Simulation summary

[r2SCAN+rVV10] fluorinated TiO2 anatase (101) carrying 5.2 atop and 5.2 bridging F per square nanometre, after each of 3.4 O per square nanometre was replaced by 2 F, 1.16 nm² supercell (remark: a rebuilt layer, which a real surface needn't reach; from a provisional projection): mean ICOHP of the intact back bonds to F before the modification (lifted surface Ti bonded to 2 F of the added atoms) = -3.18 eV, mean ICOHP of the intact back bonds to F after the modification (lifted surface Ti bonded to 2 F of the added atoms) = -2.50 eV